Computed values

Compound; Symmetry; Case; Theory; Refractive index at 589 nm (for photon energies below the direct gap); Refractive-index anisotropy Δn at 589 nm (when below the direct energy gap)
NaTa(BO3)2; R-3; gap: G0W0, wavelength: 589, thickness: 500; r²SCAN with independent particles and G0W0's gap, at 589 nm; 1.77; 0.108
Li2TiBr6; P-31m; gap: HSE06, wavelength: 589, thickness: 500; r²SCAN+rVV10 with independent particles and HSE06's gap, at 589 nm; 2.40; 0.014